{"compound": "monoclinic AlGa₂B₂P₅", "space_group": "Cm", "method": "PET-OMat-S (machine-learned potential)", "volume [Å³ per atom]": 17}
{"compound": "tetragonal indium bismuthide", "space_group": "P4/nmm", "system": "substitutional Mg impurity at the In site, 1 out of 16", "method": "PBEsol", "unit cell dimension a [Å]": 4.862, "unit cell dimension c [Å]": 4.935, "average nearest-neighbor distance at the 12-coordinate dopant site [Å]": 3.438, "ΔV_atom/V_atom [%]": -0.339}
{"compound": "orthorhombic Cd₅Sc₆Si", "space_group": "Cmmm", "method": "HSE06", "theoretical electronic band gap [eV]": 0.0}
{"compound": "tetragonal RuMnBaP₂", "space_group": "I-4m2", "method": "rMS-RPBEl", "remark": "doubtful: it includes the strain energy of another functional's geometry", "heat of formation [eV/atom]": -0.8}